Calculated properties

## CoNiB2 [Amm2], (010) surface, 8.6 Å film
DFT (PBE) results
remark: doubtful: it includes the strain energy of another functional's geometry
surface formation energy: 2.9 J m⁻²